Calculated properties

Formula; Space group; Case; Theory; Remark; Result
La₃Ni₃Sn; Cmcm, #63; -; r2SCAN meta-GGA; -; "density ρ 7.50 g/cm^3; energy relative to competing phases 58 meV per atom; cohesive energy per atom 4.59 eV per atom; total density of states (TDOS) at E_F 0.68 per eV per atom"
Pb₈Ge₇VF₄₈; P1̄, #2; -; r2SCAN meta-GGA; -; B_0 19 GPa
Sm₃Pd₂Ge₃(010) surface; Cmcm, #63; -; r2SCAN meta-GGA; on (010), S next to Sm, H to Pd; r2SCAN energy of H₂S fragments coadsorbed on neighboring sites -1.51 eV
TlBi₁₆Sc₁₅O₄₈; R3, #146; -; r2SCAN meta-GGA; -; atomic volume 14 Å³ per atom
Ca5Si2O8(SO4); Pnma; -; HSE06 hybrid DFT; -; calculated E_g^dir 6.22 eV
orthorhombic CoTe₂; Pnnm, #58; -; r2SCAN meta-GGA; -; "shear modulus 45 GPa; modulus of elasticity in tension 113 GPa"
Pt₂NiGe; Immm, #71; spin polarization neglected; r2SCAN meta-GGA; -; atomic volume 14 Å³ per atom
Ag₂GeTeO₆; R3, #146; -; r2SCAN meta-GGA; -; "density ρ 6.60 g/cm^3; energy relative to competing phases -7 meV per atom; cohesive energy per atom 3.92 eV per atom"
Nb₃Al₂N; P4₁32, #213; -; r2SCAN meta-GGA; -; B_0 208 GPa
AcNbO₄(001) surface; I4₁/a, #88; -; r2SCAN meta-GGA; -; surface energy 0.8 J/m^2
NpNi₄Pt(111) surface; F4̄3m, #216; -; r2SCAN meta-GGA; -; E_ad (intact H₂O, r2SCAN) -0.90 eV
CaCuAs; P6₃/mmc, #194; -; HSE06 hybrid DFT; -; "calculated E_g^dir 1.21 eV; calculated E_g^SOC 0.45 eV"
InGe₂Sb(101) surface; I4̄2d, #122; -; r²SCAN+rVV10; -; surface energy 0.8 J/m^2
BaBi₂S₄(213̄0) surface; P6̄, #174; -; r²SCAN+rVV10; perhaps lowered by a distortion; surface energy 0.8 J/m^2
NiAuSn2; P-3m1; (10-10) surface, no spin; DFT-LDA; -; surface energy 1.1 J/m^2
CsDyHgTe3; Cmcm; -; r²SCAN+rVV10; -; "shear modulus 15 GPa; modulus of elasticity in tension 36 GPa"